Relaxed structures from a DFT study of Li on Ga's site next to Si on Ga's site in GaN (P63mc)

They can include metastable forms, forms that only their symmetry keeps from distorting, and reference structures, such as a clean host or a free molecule. Many lattices were held, and may come from another functional. Learned potentials proposed many of the starting structures, and made any amorphous part.

A supercell with the defect (34 Ga, 1 Li, 36 N and 1 Si atoms, net moment 1 μB), relaxed in r2SCAN:
72
Lattice="-7.9599 2.7574 5.1846 7.9599 -2.7574 5.1846 4.7759 8.2721 5.1846" pbc="T T T"
N 0.004 1.836 1.914
Ga -1.585 0.922 2.589
Ga 1.575 0.91 2.56
N 6.358 -1.837 4.544
N 1.595 0.922 4.516
N -1.571 0.907 4.551
N 4.769 0.924 4.563
N -3.135 3.641 4.554
N 0.015 3.669 4.55
N 3.185 3.671 4.557
Ga 4.777 -0.921 5.185
Ga 0.012 1.834 5.17
Ga 3.166 1.831 5.189
Ga 6.37 1.837 5.19
Ga -3.173 1.857 5.178
Ga -1.616 4.579 5.175
Ga 1.59 4.602 5.182
Ga 4.779 4.588 5.189
Ga 3.188 7.353 5.186
N 4.777 -0.916 7.135
N -3.149 1.827 7.143
N 6.332 1.83 7.143
N -1.563 4.578 7.141
N 1.594 4.602 7.133
N 4.755 4.565 7.142
N 7.95 4.602 7.141
N -0.011 7.38 7.136
N 3.187 7.351 7.14
N 6.37 7.355 7.099
N 0.129 1.765 7.165
N 3.033 1.757 7.188
N -4.757 4.605 7.299
Ga -1.569 0.898 7.785
Si 1.573 0.911 7.794
Ga 4.746 0.908 7.836
Ga 7.948 0.915 7.774
Ga -3.149 3.664 7.774
Ga 0.029 3.674 7.783
Ga 3.157 3.668 7.84
Ga 6.361 3.671 7.787
Ga 9.544 3.685 7.777
Ga -1.584 6.429 7.778
Ga 1.588 6.445 7.783
Ga 4.779 6.42 7.773
Ga 7.966 6.444 7.768
Ga -4.771 6.475 7.766
Ga 0.008 9.215 7.785
N 1.493 0.865 9.518
N -0.002 3.68 9.728
N 3.177 3.74 9.741
N 6.374 3.672 9.737
N 9.552 3.684 9.732
N -1.591 6.43 9.732
N 4.802 6.441 9.734
N 7.954 6.446 9.732
N 1.578 6.451 9.732
N -3.186 9.177 9.732
N 0.003 9.198 9.728
Li 3.156 1.826 10.195
Ga 0.023 1.83 10.321
Ga -1.588 10.138 10.321
Ga 1.61 4.593 10.366
Ga 4.757 4.576 10.359
Ga 7.952 4.599 10.365
Ga 3.189 7.34 10.357
Ga -0.005 7.363 10.37
Ga 6.37 7.371 10.358
N 1.578 4.605 12.33
N 4.798 4.621 12.326
N 3.189 7.346 12.316
N 6.371 7.504 12.351
Ga 4.78 6.453 12.971

A supercell with the defect (34 Ga, 1 Li, 36 N and 1 Si atoms, net moment 1 μB), relaxed in HSE06:
72
Lattice="-7.9599 2.7574 5.1846 7.9599 -2.7574 5.1846 4.7759 8.2721 5.1846" pbc="T T T"
N 0.004 1.836 1.914
Ga -1.588 0.92 2.589
Ga 1.55 0.896 2.576
N 6.355 -1.839 4.543
N 1.593 0.921 4.524
N -3.131 3.639 4.547
N -1.57 0.906 4.55
N 4.77 0.923 4.567
N 0.018 3.667 4.55
N 3.185 3.672 4.563
Ga 4.775 -0.923 5.187
Ga 0.01 1.834 5.171
Ga 3.165 1.831 5.194
Ga 6.372 1.839 5.192
Ga -3.172 1.862 5.172
Ga -1.617 4.576 5.168
Ga 1.589 4.602 5.184
Ga 4.781 4.588 5.191
Ga 3.186 7.352 5.185
N 4.777 -0.92 7.133
N -3.149 1.826 7.143
N 6.338 1.832 7.14
N -1.563 4.578 7.14
N 1.591 4.605 7.132
N 4.76 4.567 7.14
N 7.95 4.603 7.141
N -0.012 7.381 7.137
N 3.188 7.35 7.14
N 6.37 7.356 7.099
N 0.126 1.765 7.166
N 3.035 1.757 7.193
N -4.761 4.603 7.37
Ga -1.57 0.894 7.784
Si 1.572 0.91 7.791
Ga 4.757 0.902 7.836
Ga 7.949 0.916 7.774
Ga -3.125 3.65 7.787
Ga 0.032 3.677 7.784
Ga 3.158 3.677 7.839
Ga 6.361 3.67 7.787
Ga 9.542 3.686 7.776
Ga -1.584 6.43 7.777
Ga 1.587 6.446 7.783
Ga 4.778 6.418 7.772
Ga 7.966 6.443 7.767
Ga -4.771 6.502 7.781
Ga 0.01 9.214 7.786
N 1.486 0.861 9.517
N -0.002 3.679 9.727
N 3.178 3.746 9.735
N 6.374 3.673 9.737
N 9.551 3.684 9.731
N -1.591 6.431 9.731
N 4.803 6.443 9.733
N 7.952 6.446 9.731
N 1.578 6.453 9.733
N -3.188 9.176 9.731
N 0.002 9.198 9.728
Li 3.165 1.829 10.111
Ga 0.019 1.83 10.317
Ga -1.59 10.136 10.317
Ga 1.613 4.591 10.362
Ga 4.756 4.575 10.354
Ga 7.951 4.598 10.364
Ga 3.189 7.34 10.355
Ga -0.004 7.363 10.368
Ga 6.369 7.369 10.359
N 1.579 4.606 12.329
N 4.798 4.621 12.326
N 3.189 7.345 12.316
N 6.37 7.501 12.352
Ga 4.779 6.455 12.971

A supercell with the defect (34 Ga, 1 Li, 36 N and 1 Si atoms, net moment 1 μB), relaxed in PBEsol:
72
Lattice="-7.9599 2.7574 5.1846 7.9599 -2.7574 5.1846 4.7759 8.2721 5.1846" pbc="T T T"
N 0.007 1.835 1.918
Ga 1.607 0.928 2.547
Ga -1.58 0.922 2.59
N 6.359 -1.837 4.546
N 1.593 0.921 4.514
N -3.113 3.629 4.54
N 0.015 3.67 4.549
N -1.57 0.906 4.551
N 4.772 0.923 4.565
N 3.184 3.674 4.559
Ga 4.777 -0.918 5.183
Ga 0.015 1.832 5.167
Ga 3.165 1.831 5.177
Ga 6.366 1.835 5.188
Ga -3.172 1.85 5.183
Ga -1.611 4.583 5.182
Ga 1.592 4.601 5.18
Ga 4.774 4.587 5.189
Ga 3.188 7.353 5.187
N 4.777 -0.919 7.136
N -3.151 1.831 7.145
N 6.332 1.831 7.145
N -1.569 4.578 7.145
N 1.59 4.602 7.133
N 4.756 4.566 7.145
N 7.951 4.6 7.144
N -0.012 7.378 7.139
N 3.187 7.351 7.142
N 6.369 7.356 7.103
N 0.12 1.77 7.161
N 3.038 1.76 7.182
N -4.756 4.603 7.224
Ga -1.574 0.901 7.786
Si 1.57 0.909 7.793
Ga 4.741 0.908 7.822
Ga 7.949 0.914 7.77
Ga -3.184 3.682 7.767
Ga 0.023 3.675 7.784
Ga 3.155 3.667 7.832
Ga 6.361 3.672 7.789
Ga 9.546 3.679 7.779
Ga -4.772 6.434 7.757
Ga -1.588 6.429 7.779
Ga 1.588 6.445 7.784
Ga 4.782 6.424 7.775
Ga 7.965 6.444 7.767
Ga 0.008 9.212 7.787
N 1.495 0.866 9.525
N 0 3.681 9.73
N 6.373 3.673 9.74
N 9.551 3.685 9.734
N 3.179 3.755 9.73
N -1.592 6.431 9.735
N 4.801 6.442 9.736
N 7.954 6.445 9.732
N 1.577 6.455 9.734
N -3.185 9.177 9.734
N 0.003 9.198 9.73
Ga 0.025 1.831 10.326
Li 3.156 1.835 10.269
Ga -1.588 10.14 10.327
Ga 1.609 4.596 10.367
Ga 4.757 4.578 10.364
Ga 7.952 4.6 10.366
Ga 3.189 7.339 10.36
Ga -0.007 7.363 10.373
Ga 6.37 7.374 10.356
N 1.581 4.601 12.331
N 4.795 4.618 12.329
N 3.188 7.347 12.319
N 6.37 7.493 12.349
Ga 4.777 6.449 12.974

A supercell with the defect (34 Ga, 1 Li, 36 N and 1 Si atoms, net moment 1 μB), relaxed in RPBE:
72
Lattice="-7.9599 2.7574 5.1846 7.9599 -2.7574 5.1846 4.7759 8.2721 5.1846" pbc="T T T"
N 0.008 1.836 1.915
Ga 1.61 0.929 2.541
Ga -1.579 0.924 2.59
N 6.364 -1.835 4.547
N 1.594 0.922 4.508
N -1.572 0.909 4.553
N 4.769 0.925 4.561
N -3.139 3.643 4.553
N 0.009 3.67 4.551
N 3.183 3.672 4.553
Ga 4.779 -0.916 5.183
Ga 0.016 1.832 5.168
Ga 3.164 1.832 5.179
Ga 6.364 1.834 5.188
Ga -3.175 1.854 5.184
Ga -1.618 4.584 5.182
Ga 1.592 4.601 5.179
Ga 4.773 4.588 5.188
Ga 3.19 7.354 5.188
N 4.778 -0.914 7.137
N -3.148 1.83 7.146
N 6.326 1.829 7.148
N -1.567 4.577 7.145
N 1.592 4.601 7.133
N 4.751 4.563 7.146
N 7.95 4.599 7.145
N -0.012 7.379 7.139
N 3.187 7.352 7.143
N 6.371 7.355 7.102
N 0.13 1.765 7.165
N 3.031 1.757 7.182
N -4.755 4.603 7.19
Ga -4.771 6.432 7.75
Ga -1.57 0.902 7.786
Si 1.574 0.911 7.796
Ga 4.732 0.912 7.829
Ga 7.946 0.914 7.771
Ga -3.186 3.683 7.761
Ga 0.024 3.672 7.784
Ga 3.153 3.66 7.839
Ga 6.36 3.672 7.789
Ga 9.547 3.679 7.779
Ga -1.587 6.428 7.78
Ga 1.588 6.444 7.784
Ga 4.782 6.423 7.774
Ga 7.967 6.445 7.768
Ga 0.008 9.215 7.786
N 1.518 0.878 9.524
N -0.001 3.682 9.731
N 3.178 3.726 9.743
N 6.372 3.673 9.74
N 9.552 3.686 9.735
N -1.592 6.43 9.736
N 4.801 6.439 9.737
N 7.955 6.446 9.734
N 1.578 6.45 9.735
N -3.182 9.18 9.735
N 0.004 9.197 9.73
Ga 0.034 1.831 10.325
Li 3.147 1.829 10.274
Ga -1.584 10.146 10.325
Ga 1.611 4.591 10.368
Ga 4.754 4.573 10.364
Ga 7.952 4.6 10.367
Ga 3.188 7.34 10.359
Ga -0.006 7.362 10.374
Ga 6.37 7.375 10.357
N 1.579 4.601 12.332
N 4.797 4.62 12.329
N 3.188 7.347 12.318
N 6.371 7.503 12.352
Ga 4.779 6.451 12.973
